Calculated properties

[hybrid DFT (HSE06)] zinc-blende BePo (F-43m), (110) surface plane, 10.3 Å film: E_surf = 0.3 J/m^2